First-principles data

Bi2LaSi (#123) was studied in PBEsol (remark: doubtful), where its density of states N(E) averaged over approximately EF ± 0.2 eV equals 0.648 states/eV per atom and its avg. Fermi velocity vF equals 6.495 10⁵ m/s.
AgCuCdSiTe4 (I-4) (+1.6% biaxial strain in the (001) plane) was studied in PBEsol, where its mean atomic volume equals 29.2 Å^3/atom.
Within PBEsol, CoHfMnPt (#47) ((001) biaxial strain, ε∥ = +1%, ε⊥ = 0) is found to have a density of states N(E) averaged over approximately EF ± 0.2 eV of 0.612 states/eV per atom, an avg. Fermi velocity vF of 3.589 10⁵ m/s, a spin polarization around the Fermi energy of -68.92 %, a largest single-site spin moment (m_max) of 3.186 μB, a ΔE vs. the undeformed cell of 3.798 meV per atom and a mean in-plane normal stress in the tension-positive convention of 4.185 GPa.
VPd3 (P63/mmc) (+1.5% biaxial strain in the (0001) plane) was studied in r2SCAN, where its magnetic moment per atom equals 0.39 μ_B/atom.
ZrW4Se10 (P-3m1) was studied in rVV10, where its lowest optical phonon frequency at Γ (imaginary shown as negative) equals 13.81 cm-1.
Within r2SCAN, Pb2ZnGe2O7 (P-421m) (at 3 GPa) is found to have a median of the energy distribution of optical transitions of 7.822 eV.
Within HSE06, rhombohedral holmium oxide fluoride is found to have a mean atomic volume of 13.2 Å^3/atom.
CdCuMg2O4 (#25) was studied in r2SCAN+rVV10, where its mean atomic volume equals 11.9 Å^3/atom.